Formula	Symmetry	Case	Theory	Remark	Result
indium gallium oxide (amorphous, 1 In per 1 Ga)	-	Ga atom (bonded to 4 O at 1.84 to 1.92 Å), defect-free, quenched sample 7	DFT-r2SCAN	such values missed their lab check; a learned potential made the glass	⁷¹Ga quadrupole coupling C_Q (eQV_zz/h) -20.4 MHz; η_Q 0.81
α-quartz SiO2	-	lithium in an interstitial position adjacent to a zirconium atom occupying a silicon lattice site, charge 0, spin 1/2, about C2 symmetry, nucleus: O with 2 Si at 1.61 Å, 3.39 Å from the atom with the most spin, mean of 2 alike	r2SCAN on HSE06 geometries	in a test radical the isotropic part was over 25% off the all-electron value	¹⁷O Fermi contact term -23.9 MHz; ¹⁷O dipolar hyperfine coupling T (A∥ = a_iso + 2T) -1.19 MHz
Si dangling-bond defect of the Si_2O≡Si type near the interface of SiO2 on Si(001)	-	1.2 Å into the Si from interface 1, total charge 0, reaction: Si-H + HCl → Si-Cl + H2	DFT-r2SCAN	one path at one site in one model; not checked against measurements	transition state (TS) energy with the non-interacting neutral passivated defect and HCl gas molecule as the reference 1.41 eV; E_final − [E(isolated neutral passivated site) + E(HCl, gas)] -0.85 eV; reaction energy from isolated reactants to isolated products -0.83 eV
beta-Ga2O3	C2/m	Ir on Ga's site, on the Ga site with 6 O neighbours at a mean 2.00 Å, net spin 1 μB at charge +1 and 0 μB at charge 0	HISS	such values missed their lab check	vertical PL energy, conduction band electron captured by the defect at q = +1 1.71 eV; vertical optical transition energy for electron ionization at q = 0 3.43 eV
amorphous In-Ga-Zn oxide (In:Ga:Zn = 1:1:2)	-	In atom (bonded to 6 O; 3.61 Å from the defect) at an O vacancy holding one H (charge -1; as H on metal; the missing O was bonded to 1 In, 1 Ga and 2 Zn; nearest metals In at 1.6 Å, Ga at 1.6 Å, Zn at 2.5 Å, Ga at 2.9 Å and Zn at 2.9 Å)	LAK on r2SCAN geometries	such values missed their lab check, which had only other elements; a learned potential made the glass; metals trap two of the electrons, and in HSE06 such forms are almost never as stable as charge +1	indium-115 quadrupolar coupling C_Q -160 MHz
VN	P-6m2	interstitial tin (Sn_i) diffusion	RPBE on r2SCAN geometries	not checked against measurements	activation energy for migration within the (001) plane 1.90 eV; formation energy of the highest transition state for Sn migration, referenced to bulk Sn 16.98 eV
subsurface interstitial N under the Si-terminated C49-TiSi2(021) surface	-	axes a < c < b, the most weakly bound atom of an adsorbed layer of 9.8 N atoms/nm² (8 per cell), with the others left on the surface, most stable site up to 2.37 Å deep	rev-vdW-DF2	the real surface would probably be partly covered by its own adatoms; the layer reconstructs the surface, and other reconstructions may be lower; a whole plane shifted sideways, so it may depend on the slab's size	N height above the topmost atoms of the clean surface -0.55 Å; N–Si nearest-neighbour distance 1.83 Å; N–Ti nearest-neighbour distance 1.98 Å; d(N–N) to the nearest other atom of the adlayer 2.58 Å; net Bader charge of N -1.92 e
Ti2N	P42/mnm	interstitial rhodium (Rh_i) diffusion	PBEsol on r2SCAN geometries	not checked against measurements	migration barrier E_m (∥ [001]) 0.37 eV; migration energy for three-dimensional diffusion 2.39 eV; formation energy of the highest transition state for Rh migration, referenced to bulk Rh 4.03 eV
indium zinc oxide (amorphous, 5 In per 1 Zn)	-	O atom (bonded to 3 In; 3.10 Å from the defect) at two interstitial H from a split H2 (charge 0; as one H on metal and a hydroxyl; the metals nearest to either H are In at 1.8 Å, Zn at 2.3 Å, In at 2.6 Å, In at 2.8 Å and In at 3.2 Å)	DFT-r2SCAN	not checked against measurements; a learned potential made the glass; with the core hole its sign may differ	O 1s binding energy shift in the initial-state approximation, relative to the O mean in the pristine film 0.04 eV; ΔE_B(O 1s, initial state) with respect to the same site in the defect-free cell 0.00 eV
amorphous indium gallium zinc oxide with an atomic ratio of In:Ga:Zn = 1:3:6	-	O atom (bonded to 2 Ga and 1 Zn; 2.90 Å from the defect) at an O vacancy holding one H (charge -1; as H on metal; the missing O was bonded to 1 Ga and 3 Zn; nearest metals Zn at 1.5 Å, Ga at 1.7 Å, Zn at 2.0 Å, Zn at 2.3 Å and Ga at 3.4 Å)	LAK on r2SCAN geometries	such values missed their lab check; a learned potential made the glass; metals trap two of the electrons, and in HSE06 such forms are almost never as stable as charge +1	C_Q (e²qQ/h) of ¹⁷O 5.51 MHz
wurtzite BeO	P63mc	B on Be's site next to F on O's site, charge +1, Cs symmetry, atom: the defect's F, with 3 Be as neighbours	DFT-r2SCAN	-	highest single-atom vibrational wavenumber with all other atoms frozen 429 cm^-1; Einstein-oscillator wavenumber ν̃_E for one atom vibrating along its second-stiffest axis in an otherwise rigid lattice 412 cm^-1; Einstein-oscillator wavenumber ν̃_E for one atom vibrating along its axis of smallest force constant in an otherwise rigid lattice 401 cm^-1
rutile SnO2	P42/mnm	nickel atom occupying a tin lattice site, charge +1, spin 1/2, about C2v symmetry, nucleus: O with 1 Ni at 1.91 Å and 2 Sn at 2.09 to 2.11 Å, 2.66 Å from the atom with the most spin, mean of 4 alike	r2SCAN on HSE06 geometries	in a test radical the isotropic part was over 25% off the all-electron value	¹⁷O Fermi contact term -4.21 MHz; ¹⁷O dipolar hyperfine coupling T (A∥ = a_iso + 2T) -7.17 MHz
otherwise bare Si(001)-2×1 surface with rebonded SB-type steps	-	reaction CH3* + H* → CH4(g) (recombinative desorption) at the two atoms of the upper terrace's last dimer (Si-CH3 and Si-H), 4.73 nm² cell	RPBE//r2SCAN+rVV10	not checked against measurements; its electronic state is in doubt; other bonds change too; the steps were kept buckled, though a level form with spins is lower in some methods	desorption energy of the gaseous product -0.24 eV
gas-phase reaction TiCpH3 → TiCpH2 + H	-	-	ωB97M-V//PBE0-D3(BJ)	not checked against measurements	free energy change ΔG for the reaction at 700 K, 1 bar 143 kJ/mol
gas-phase ligand exchange YCp3 + AlH3 → YHCp2 + AlH2Cp	-	-	ωB97X-D3(BJ)	-	Y–C bond distance (reacting bond, first reactant) 2.64 Å; Mayer bond order of the reacting Y-C bond in the first reactant 1.49; net charge on the Y atom in reactant 1 by Hirshfeld partitioning 0.56 e; R_Al–H (reacting bond in reactant 2) 1.59 Å; Mayer bond order in reactant 2 of the Al–H bond involved in the reaction 0.95; Hirshfeld (stockholder) charge of aluminum in the second reactant 0.49 e
amorphous indium gallium zinc oxide with an atomic ratio of In:Ga:Zn = 3:2:1	-	O atom (bonded to 2 In and 1 Ga; 3.03 Å from the defect) at an O vacancy (charge +2; the missing O was bonded to 4 In; nearest metals In at 2.4 Å, In at 2.4 Å, In at 2.6 Å, In at 2.7 Å and Ga at 3.3 Å)	LAK on r2SCAN geometries	such values missed their lab check; a learned potential made the glass; includes a lasting rearrangement of the glass	C_Q (e²qQ/h) of ¹⁷O 4.85 MHz
gaseous SiHMe2Cl	-	name: chlorodimethylsilane	binary-encounter-Bethe (BEB) theory on Hartree-Fock orbitals with an ωB97M-V threshold	this method missed its lab check	maximum total ionisation cross section by electron impact 12.2 Å²
protonolysis reaction Rh(NH2)2Cl(g) + NH3(g) → Rh(NH2)3(g) + HCl(g)	-	-	PBE0-D3(BJ)//ωB97X-D3(BJ)	the same calculation in ωB97M-V missed its lab check on transition metals' reaction enthalpies	ΔH_rxn at 298 K 54.5 kJ/mol
β-Si3N4	P63/m	Rh on Si's site, charge -1, spin 1, about C1 symmetry, nucleus: N with 2 Si at 1.65 to 1.66 Å and 1 Rh at 2.05 Å, 2.05 Å from the atom with the most spin	DFT-HSE06	-	integrated p spin density inside the atomic PAW sphere 0.100 electrons
monoclinic ZrO2	P21/c	Nb on Zr's site, net spin 1 μB at charge 0 and 2 μB at charge -1	HISS	from an extrapolated curve; such barriers missed their lab check, and real ones can be far lower	height of the crossing point above the initial-state minimum in the configuration coordinate diagram, electron capture at q = 0 0.01 eV
a single Zr adatom at a close-packed step of W(110)	-	-	DFT-PBEsol	the same calculation in r2SCAN+rVV10 missed its lab check on metal adatoms	E_ads(step foot) relative to the gas-phase atom (negative = exothermic) -7.966 eV
rock salt MgO	-	scandium atom occupying a magnesium lattice site adjacent to a sodium atom occupying a magnesium lattice site, charge 0, atom: O with 4 Mg at 2.03 to 2.14 Å, 1 Sc at 2.08 Å and 1 Na at 2.24 Å, 2.1 Å from the defect	HSE06 ΔSCF on r2SCAN geometries	such values missed their lab check	O 1s binding energy shift with respect to the pristine bulk -0.02 eV
monoclinic ZrO2, space group P21/c, with Ga on 9.38% and V on 9.38% of cation sites	-	stress-free, one quasi-random Zr26Ga3V3O64 cell	r2SCAN+rVV10	-	lattice parameter β of the monoclinic cell 97.8 degrees; volume/cation 34.50 Å3
bare NiSi(010), in the setting Pnma, whose b is the shortest axis	-	C atom (bonded to 3 C and Ru) of intact adsorbed Ru(EtCp)2, coverage 0.44 per nm²	PBEsol ΔSCF on r2SCAN+rVV10 geometries	not checked against measurements; the thin slab distorts; the surface is metastable, as it has a lower form; partly dissociated, with a bond stretched by over 18%	core-level C 1s binding-energy shift (relative to C bonded to 3 C and Ru in gaseous Ru(EtCp)2, after adding the adsorbate-free surface's work function) -0.54 eV